Calculated properties

Within r2SCAN, monoclinic Ag2HgSnF8 (P2/m) is found to have an average volume per atom of 16.2 Å³/atom.

Within r2SCAN, tetragonal Sr2PdAu4Ga3 (P-4m2) is found to have a DOS at EF of 0.39 per eV per atom.

Y2GaSi (Amm2) was studied in r2SCAN, where its n(Y 4d) per atom summed over filled states equals 2.0, its normalized first moment of the occupied Y 4d projected density of states about EF equals -1.82 eV, its n(Ga 4s) per atom summed over filled states equals 1.1, its normalized first moment of the occupied Ga 4s projected density of states about EF equals -6.51 eV, its n(Ga 4p) per atom summed over filled states equals 2.4 and its normalized first moment of the occupied Ga 4p projected density of states about EF equals -2.30 eV.

Within r2SCAN, orthorhombic Sr4Ag3Sn (Pmm2) is found to have an average volume per atom of 32.6 Å³/atom.

Within r2SCAN+U, Rb3Ca2UO6 (C2/m) is found to have an average Bader volume of Rb of 23.2 Å³, an average Bader volume of Ca of 12.2 Å³, an average Bader volume of U of 15.7 Å³ and an average Bader volume of O of 16.2 Å³.

Within r2SCAN, cubic MgCuAu2 (Fm-3m) is found to have a real part of the dielectric function at 633 nm of -14 and a dielectric loss factor ε″ at 633 nm wavelength of 6.5.

Within r2SCAN, orthorhombic LiSnSbS4 (Imma) is found to have an effective mass of electrons along the crystallographic c axis of 0.39 m0, an effective electron mass in the b direction of 0.55 m0 and an electron m* (∥ a) of 0.60 m0.

Within r2SCAN+rVV10, LiBaSbS3 (Pbam) is found to have a splitting of the top two valence bands of 0.03 eV.

Within r2SCAN+rVV10, monoclinic CsPrSiTe4 (P21/m) is found to have an E_f of -1.04 eV/atom.

Within r2SCAN+U, CaMn4Si5O15 (P-1) is found to have a conduction-band effective mass of 0.47 m0.

Within r2SCAN, orthorhombic CoZn6 (Cmmm) is found to have a logarithmic derivative of the magnetic moment with respect to volume of 2.44 and a bulk modulus B of 97.7 GPa.

Within r2SCAN, tetragonal RhPd3Pt2 (P4/mmm) is found to have a plasma energy of 6.52 eV, a root-mean-square Fermi velocity of 4.10 ×10⁵ m/s, a product of electrical resistivity ρ and carrier mean free path λ of 5.86 ×10⁻¹⁶ Ω m², a plasma frequency along the direction where it is lowest of 5.90 eV, a largest principal plasma frequency of 6.80 eV and a resistivity × MFP along the best axis of 5.43 ×10⁻¹⁶ Ω m².

Within r2SCAN, ThSi2-type ErSi2 is found to have a PDOS(EF) of erbium 5d orbitals per eV per atom of Er of 0.39 and a PDOS(EF) of silicon 3p orbitals per eV per atom of Si of 0.20.

Within r2SCAN, cubic Mg2Rh6N (Fm-3m) is found to have a wavelength of the reflectance dip of 420 nm and a reflectance at the dip minimum of 45 %.

Within r2SCAN+rVV10, monoclinic C3H7N3O5 (C2/c) is found to have a single-crystal elastic constant C44 of 10.0 GPa, a single-crystal elastic constant C55 of 13.6 GPa, a single-crystal elastic constant C66 of 2.4 GPa, a single-crystal elastic constant C15 of -0.1 GPa, a single-crystal elastic constant C25 of 0.1 GPa and a single-crystal elastic constant C35 of 21.7 GPa.

Within r2SCAN, tetragonal Ni8Sb (I4/mmm) is found to have an absorption cross section per particle volume (C_abs/V) for a small sphere immersed in water, 400 to 700 nm of 18 μm²/μm³ and an absorption cross section per particle volume (C_abs/V) for a small sphere immersed in water, 700 to 1350 nm of 3.8 μm²/μm³.

Within r2SCAN, tetragonal FePd5Cu4 (P4/mmm) is found to have an electric field gradient (EFG) Vzz at iron nuclei of 1.72 ×10²¹ V/m² and a η of the EFG at Fe of 0.00.

Within r2SCAN+U+rVV10, monoclinic Fe2GaCl8 (Cm) is found to have an electric field gradient (EFG) Vzz at gallium nuclei of 4.14 ×10²¹ V/m², a η of the EFG at Ga of 0.15, an absolute value of the nuclear quadrupole coupling constant of gallium of 17.1 MHz and a highest-frequency Ga NQR line of 8.60 MHz.

Within r2SCAN, tetragonal NiPdGaAl (P4mm) is found to have an imaginary dielectric function ε2 (interband only) at 0.5 eV of 19, an imaginary dielectric function ε2 (interband only) at 0.75 eV of 8.5, an imaginary dielectric function ε2 (interband only) at 1 eV of 5.7, an imaginary dielectric function ε2 (interband only) at 1.25 eV of 5.3, an imaginary dielectric function ε2 (interband only) at 1.5 eV of 3.9 and an imaginary dielectric function ε2 (interband only) at 2 eV of 6.5.

Within r2SCAN, Ti2Mo6Al (C2/m) is found to have an E_f of -0.13 eV/atom.

orthorhombic Mn2Co3Zn (Cmmm) was studied in r2SCAN, where its n(Mn 3d) per atom summed over filled states equals 5.8, its normalized first moment of the occupied Mn 3d projected density of states about EF equals -2.02 eV, its n(Co 3d) per atom summed over filled states equals 7.9, its normalized first moment of the occupied Co 3d projected density of states about EF equals -1.97 eV, its n(Zn 3d) per atom summed over filled states equals 9.9 and its normalized first moment of the occupied Zn 3d projected density of states about EF equals -7.30 eV.

CaMn2Si4O12 (P1) was studied in r2SCAN+U, where its E(VB) − E(VB−1) in the spin channel of the valence-band maximum equals 0.05 eV.

Within r2SCAN, hexagonal V4AuGeC2 (P-6m2) (remark: metallic, and in good metals electrons carry most of the heat) is found to have a bulk/shear modulus ratio of 2.30, a P-wave velocity VP of 6.10 km s⁻¹, a transverse elastic wave velocity vt of 3.20 km s⁻¹, a mean sound speed of 3.58 km s⁻¹, a Debye characteristic temperature of 464 K and a minimum lattice thermal conductivity κ_min of 1.3 W/mK.

Within r2SCAN, tetragonal CsK2NbO4 (I-42m) is found to have a calculated minimum direct band gap of 4.55 eV.